r2SCAN meta-GGA gives a neutral Se-on-S antisite defect in Ba<sub>2</sub>Cu<sub>2</sub>SSe<sub>2</sub> (C2/m, No. 12) (28-atom supercell, elemental reference states) an energy of formation of 0.51 eV.
r2SCAN+rVV10 predicts that a Si-on-Sn substitution (3-fold site) in tritin tetroxide (Sn<sub>3</sub>O<sub>4</sub>) (P2<sub>1</sub>/c, No. 14) (sublattice concentration 1/12) has a substitution energy of -0.58 eV.
AM05 predicts that Ti<sub>6</sub>Nb<sub>3</sub>FeCo<sub>2</sub> (Cmmm, No. 65) (remark: doubtful: it includes the strain energy of another functional's geometry) has an enthalpy of formation of -0.18 eV/atom.
DFT-LDA gives NiC<sub>2</sub>N<sub>2</sub>SeS (Cm, No. 8) a net magnetization of 0.25 μB per atom.
DFT-LDA predicts that LaIrAuGa<sub>2</sub>(100) (P4/nmm, No. 129) (8.6 Å thick) has a DOS within ~0.2 eV of E<sub>F</sub> of 0.599 states/eV per atom.
TASK predicts that a neutral As-on-In antisite defect in In<sub>2</sub>Ga<sub>2</sub>AlAs<sub>5</sub> (I-4m2, No. 119) (simulation box of 30 atoms) has a theoretical largest energy gap near the Fermi level of 0.792 eV and a theoretical energy gap between occupied and unoccupied states of 0.792 eV.
PET-OMAD-S (machine-learned potential) gives Ti<sub>3</sub>V<sub>2</sub>N<sub>4</sub>(001) (C2/m, No. 12) (12.4 Å thick) a surface energy of 2.23 J/m2.
r2SCAN meta-GGA predicts that Au<sub>6</sub>Ag<sub>5</sub>Cu(001) (Immm, No. 71) (12.1 Å thick) has a workfunction of 4.56 eV.
DFT (PBEsol) gives BaCu<sub>2</sub>P<sub>2</sub> (P4/nmm, No. 129) a minimum optical phonon frequency ω<sub>min</sub> at the Γ point (imaginary modes negative) of 77.46 1/cm.
AM05 gives an Ag-on-Cu substitution (site 1 of 5) in AuCu<sub>5</sub>Sn<sub>3</sub>Bi<sub>3</sub> (P3m1, No. 156) (sublattice concentration 1/15) a DOS within ~0.4 eV of E<sub>F</sub> of 0.394 states/eV per atom.
HSE06 hybrid DFT gives Zr<sub>4</sub>CoAg(110) (P4/mmm, No. 123) (6.8 Å thick) (remark: doubtful) a workfunction of 3.77 eV.
r2SCAN+D3(BJ)-ATM predicts that the (100) surface of La2PdO2 (I4/mmm) (9.9 Å film) has a workfunction of 2.66 eV.
DFT-LDA gives K8CaSe9 (P1) (close pair) a theoretical energy gap between occupied and unoccupied states of 0.000 eV.
HSE06 hybrid DFT gives In<sub>2</sub>TeMoO<sub>8</sub>(010) (Cmmm, No. 65) (10.4 Å thick) a theoretical minimum vertical band gap of 0.716 eV.
AM05 gives Rb2TlBr3 (Immm) a conduction-band effective mass of 0.61 m0.
SCAN predicts that Sb4SeTe5 (Imm2) (remark: doubtful: the cells may differ in a second way, such as a distortion that only some of them made, so their differences needn't come from the stated change) has a DOS within ~0.4 eV of E<sub>F</sub> of 0.566 states/eV per atom.
r2SCAN meta-GGA predicts that a neutral Cd vacancy in ZrCd (P4/nmm, No. 129) (simulation box of 36 atoms) has an average nearest-neighbor outward relaxation at the defect site of -0.028 Å and a maximum host-atom displacement of 0.073 Å.
PBEsol+D3(BJ) gives CdHg<sub>2</sub>ZnTe<sub>4</sub> (P-42m, No. 111) a theoretical energy gap between occupied and unoccupied states of 0.098 eV.
HISS predicts that CuCo2As2O8 (P-1) has a net magnetization of 0.54 μB per atom.
SG4 gives a Sc-on-Zr substitution (site 1 of 3) in HfZr<sub>5</sub>N<sub>6</sub> (P-6m2, No. 187) (sublattice concentration 1/20) a DOS within ~0.4 eV of E<sub>F</sub> of 0.259 states/eV per atom.
r2SCAN meta-GGA gives a neutral In vacancy (site 5 of 5) in In<sub>5</sub>GaP<sub>5</sub>Sb (Pmm2, No. 25) (simulation box of 24 atoms) (remark: doubtful: the moment doesn't fit the electron count, so bands are partly filled on this k-mesh) a theoretical energy gap between occupied and unoccupied states of 0.000 eV.
r2SCAN meta-GGA predicts that a neutral Ir vacancy in K2IrO4 (C2/m) (28-atom cell) has an average nearest-neighbor outward relaxation at the defect site of 0.323 Å and a maximum host-atom displacement of 0.410 Å.
r2SCAN meta-GGA predicts that a Pt-on-Au substitution in AuGa (Pnma, No. 62) (sublattice concentration 1/16) has a DOS within ~0.4 eV of E<sub>F</sub> of 0.245 states/eV per atom.
r2SCAN meta-GGA gives a Cl-on-N substitution in w-boron nitride (sublattice concentration 1/36) a net spin magnetisation per cell of 1.919 Bohr magnetons and a maximum local spin moment of 0.160 Bohr magnetons.